Computed values

1. zirconium niobium carbide (Zr4NbC4) (#87), Ti(Zr), 1 in every 16 substituted: N12 (remark: doubtful: it includes the strain energy of another functional's geometry) substitution energy 0.4 eV
2. CuAl2-type iron digermanide(1 0 0) slab, 5.8 Å thick film: DFT (r2SCAN) surface energy 1.0 J/m²
3. Ti-Co compound TiCo (#221): DFT (r2SCAN) density of states within about 0.4 eV of the Fermi level 0.648 states/eV per atom, spin polarisation near the Fermi level 63.27 %, largest spin moment on one atom 1.285 μB
4. Ru-Rh-Pt compound Ru5RhPt2 (#156), (11-20) facet, 5.4 Å thick film: DFT (LDA) (remark: doubtful: it includes the strain energy of another functional's geometry) surface energy 3.5 J/m²
5. Nb-Pt-Al compound NbPt3Al2 (#123), (1 0 1) facet, 10.9 Å thick film: HSEsol+SOC work function 4.6 eV
6. LiBaOH (#129), V(O)^{×}, vs. pure elements, 32 atoms/cell: hybrid DFT (HSE06) (remark: doubtful: it includes the strain energy of another functional's geometry) defect formation energy 6.5 eV
7. vanadium digermanide (VGe2) (#180), (11-20) facet, 6.3 Å thick film: BEEF-vdW work function 4.3 eV
8. Mg-Rh-Cu compound MgRhCu2 (#123), H(i)^{×}, 32-atom simulation cell: r2SCAN+D3(BJ) density of states within about 0.4 eV of the Fermi level 0.438 states/eV per atom
9. UCuPO(1 0 0) slab (#129), 7.4 Å thick film: rVV10 surface energy 1.5 J/m²
10. YHfNi (P4/nmm), neutral Y interstitial, 24-atom cell, from the pure elements: SevenNet-l3i5 (machine-learned potential) (remark: doubtful: it relaxed to a cell whose proportions differ from the given one's by over 8%) defect formation energy 2.2 eV
11. RbAg2Cl3 (Immm), (010) surface, 8.2 Å film: hybrid DFT (HSE06) calculated smallest direct gap 3.706 eV
12. MgB4 (Pnma), Y substituting for Mg, 1 in 8: hybrid DFT (HSE06) (remark: doubtful: it includes the strain energy of another functional's geometry) substitution energy -0.7 eV
13. ordered In0.5Al0.5P(1 1 0) slab (#122), 8.0 Å thick film: hybrid DFT (HSE06) surface energy 0.8 J/m²
14. Nb4InTe4Se4(0 0 1) slab (#216), 5.5 Å thick film: DFT-PBEsol calculated band gap 0.0 eV
15. Pt5InBi (P4/mmm): DFT (r2SCAN) density of states within about 0.4 eV of the Fermi level 0.362 states/eV per atom
16. Hf-Zn-Al compound Hf2ZnAl3 (#166): DFT (r2SCAN) lattice constant a 5.252 Å, lattice constant c 12.60 Å, density 8.331 g/cm³, mean distance to the nearest neighbour 2.739 Å, mean distance from Hf to its 16 nearest neighbours 3.092 Å